harmonic transition-state theory on optB88-vdW//rev-vdW-DF2 gives the elementary step TaH* + H* → Ta* + H$_{2}$* on TaSi$_{2}$(10-12) with Si termination (remark: the same calculation in rev-vdW-DF2 missed its lab check on barriers; the surface itself rearranges) a log10 k$_{fwd}$ (s⁻¹ per site, unit coverages) at 200 °C of 0.2, a log10 k$_{fwd}$ (s⁻¹ per site, unit coverages) at 300 °C of 2.5 and a log10 k$_{fwd}$ (s⁻¹ per site, unit coverages) at 400 °C of 4.0.

harmonic transition-state theory on r2SCAN+rVV10//rev-vdW-DF2 gives MoO(OH)Br$_{2}$* dissociation into MoOBr$_{2}$* and OH* on Mo(321) (remark: the same calculation in rev-vdW-DF2 missed its lab check on barriers; further bonds break past the saddle) a lg(k$_{fwd}$/s⁻¹) at 200 °C of 10.5, a lg(k$_{fwd}$/s⁻¹) at 300 °C of 11.0 and a lg(k$_{fwd}$/s⁻¹) at 400 °C of 11.3.